First-principles data

* Mg₂ZnAs₂ in Ibca, non-spin-polarized: r2SCAN+rVV10 mass density 3.95 g/cm³, cohesive energy 2.85 eV atom⁻¹
* Y2ReO5 in I4/m: r2SCAN meta-GGA volume per atom 13.1 Å^3/atom
* GeSiB₂As₄O₁₃ in P1: HSE06, of the electrons alone, at long wavelengths double refraction 0.148, optical refractive index 1.544
* pyrite-type GeN₂: r2SCAN meta-GGA formation energy from the elements 0.20 eV atom⁻¹